Cd6 Mg1 Se6 Te1 (R3m), neutral cadmium vacancy (site 3 of 6), 42-atom host supercell, chemical potentials taken from the elemental phases
functional: r²SCAN
formation energy: 3.96 eV